rev-vdW-DF2 run on Al(CH3CH(CH2)CH3)3 adsorbed on Al-terminated RuAl(100) precovered with 6.2 CO per nm², 1.61 nm² cell (remark: this method missed its lab check on clean surfaces; the layer rearranges into a higher form than its reference, and a lower one may exist; an adsorbed state may be short-lived; it binds differently on the clean surface) finished: change in adsorption energy relative to the clean surface (positive = weaker binding) = 0.09 eV
HSE06 on r2SCAN+rVV10 geometries run on HfO₂ in the tetragonal P42/nmc phase with 6.25% aluminum and 3.12% tungsten substitution on the cation sublattice, fully relaxed, single Hf₂₉Al₂WO₆₄ SQS (remark: not checked against measurements; the tetragonal cell is distorted, and is tetragonal only on average) finished: highest occupied state relative to that of the ferroelectric Pca2_1 phase (anion alignment) = -0.13 eV, conduction band edge relative to that of the polar Pca21 phase, with levels aligned at the anions = 0.11 eV